DFT results

formula & space group & case & observed & functional & remark & result \\
\hline
Ta3WTiC5 & Imm2, no. 44 & - & - & PET-MAD-S 1.6 (machine-learned potential) & - & mean atomic volume 10.8 Å3/atom \\
Co3Ge2Se2 & R-3m, no. 166 & uniaxial ε_[0001] = +2.4%, ε⊥ = 0 & - & DFT (PBEsol) & - & ⟨dNN⟩ 2.361 Å; shortest Co–neighbor distance in the first coordination shell 2.255 Å; maximum distance from Co to its first-shell neighbors 2.255 Å \\
AlSb & - & -3% biaxial strain parallel to (001) & unstrained AlSb (F-43m): electron mass = 0.3 m_e (optical) & r2SCAN+rVV10 & - & electron effective mass 0.30 m_0 \\
ZnSiN2 & P3m1, no. 156 & +0.75% biaxial strain parallel to (0001) & - & DFT (PBEsol) & - & calculated Eg^dir 0.654 eV \\
AlInN2 & Cm, no. 8 & - & - & r2SCAN meta-GGA & - & mean atomic volume 12.8 Å3/atom \\
Li2CdPb & Fm-3m, no. 225 & - & - & DFT (PBE) & doubtful & ⟨vF⟩ 10.62 10⁵ m/s \\
Pb3CdS4 & Pmmm, no. 47 & - & - & SevenNet-0 (machine-learned potential) & - & lowest zone-center optical phonon frequency (negative if imaginary) -57.24 1/cm \\
W3Ru & P2/m & +1.2% shear strain between [010] and [100] & - & r2SCAN meta-GGA & - & ⟨dNN⟩ 2.689 Å; shortest Ru–neighbor distance in the first coordination shell 2.705 Å; maximum distance from Ru to its first-shell neighbors 2.746 Å \\